Computed values

Formula, Symmetry, Method, Result
ZrNi4Ga, #216, PET-OMat-S (machine-learned potential), enthalpy of formation -0.44 eV per atom
La4Pt4MgCd, #12, PET-MAD-S 1.6 (machine-learned potential), bulk modulus B 73 GPa